Task: estimate the LAK result for VTa2NbO8 in Cmm2, No. 35 (+2% equibiaxial strain in (001)).
Answer: density of states N(E) averaged over approximately EF ± 0.4 eV 0.188 states/eV per atom, spin polarization near EF 40.69 % and maximum local spin moment 2.243 μ_B

Task: estimate the LDA result for MgTi11Si8 in P4/m, No. 83 (+0.8% equibiaxial strain in (001)).
Answer: density of states N(E) averaged over approximately EF ± 0.4 eV 0.746 states/eV per atom

Task: estimate the PBE result for CaHfCo5Ni5 in Cmm2, No. 35.
Answer: density of states N(E) averaged over approximately EF ± 0.4 eV 1.222 states/eV per atom, spin polarization near EF -50.51 % and maximum local spin moment 1.451 μ_B

Q: What does optB88-vdW give for TiCr2NbO8 in Cmmm?
A: The density of states N(E) averaged over approximately EF ± 0.4 eV is 0.250 states/eV per atom, the spin polarization near EF is 99.48 % and the maximum local spin moment is 2.362 μ_B.